| formula | case | method | remark | result |
|---|---|---|---|---|
| amorphous 3:2:1 indium-gallium-zinc oxide | O atom (bonded to 2 In, 1 Ga and 1 Zn; 3.66 Å from the defect) at an O vacancy with two H 2.1 and 4.1 Å away (charge +2; as one H on metal and a hydroxyl; the missing O was bonded to 1 In and 2 Ga; the metals nearest to the vacant site are Ga at 2.4 Å, In at 2.5 Å, Ga at 2.6 Å, In at 3.2 Å and In at 3.3 Å) | r²SCAN | such values missed their lab check; a learned potential made the glass | C_Q(¹⁷O) 2.90 MHz; ηQ 0.59 |
| amorphous In-Ga mixed oxide with a molar In-to-Ga ratio of 1:5 | O atom (bonded to 2 In and 2 Ga at 1.90 to 2.27 Å), sample 6, generated by quenching, no defect introduced | LAK on r2SCAN geometries | such values missed their lab check; a learned potential made the glass | C_Q(¹⁷O) -3.59 MHz |